DFT results

[r2SCAN+rVV10] AlN(10-10) with each surface Al terminated by one F and each surface N by one H, etch step *AlF + *N + HF(g) + H2O(g) → *AlF-F + *N-H + H2O(g), where F is shared with Al (HF splitting its H-F bond over AlF and N, with H2O as the proton's relay), 0.93 nm² cell: length of the new Al-F bond in the product = 1.91 Å, length of the new N-H bond in the product = 1.03 Å